First-principles data

hexagonal AuCrS2 (P63/mmc, No. 194); r2SCAN; mean altermagnetic splitting 0.014 eV; lead of the best altermagnetic order over the best other 3.7 meV per magnetic atom